Calculated properties

r²SCAN gives the (013) surface of Er2Al [Pnma] an E_vac − EF of 3.50 eV. GGA-PBEsol predicts that the (103) facet of ZrCo2Si2 [I4/mmm] (non-spin-polarized) has an E_vac − EF of 4.58 eV. r²SCAN predicts that the (111) facet of Mn5Ga [Cmmm] has an E_vac − EF of 3.81 eV. GGA-PBEsol predicts that the (021) facet of ZrSi2 [Cmcm] has an E_vac − EF of 4.78 eV. In the lab, ZrSi2 (Cmcm) shows a work function of 3.95 eV. r²SCAN predicts that the (111) facet of B33 TiNi (non-spin-polarized) has an E_vac − EF of 4.17 eV. r²SCAN predicts that the (301) surface of Ti4NbIn3 [P4/mmm] has an E_vac − EF of 4.26 eV. r2SCAN+rVV10 predicts that the (0001) facet of Bi2Se [P-3m1] has an E_vac − EF of 4.53 eV. r²SCAN predicts that the (10-1) facet of Sc3SbSe2 [C2/c] has an E_vac − EF of 3.39 eV. DFT-LDA gives the (211) facet of CsCl-type ZrOs an E_vac − EF of 3.81 eV. DFT-LDA gives the (001) facet of Nb3Te2 [I4/mmm] an E_vac − EF of 4.03 eV. r²SCAN gives the (111) facet of ScWB3 [Cmcm] an E_vac − EF of 4.05 eV. r²SCAN gives the (130) surface of ScFe4Si2 [Pnnm] an E_vac − EF of 4.32 eV.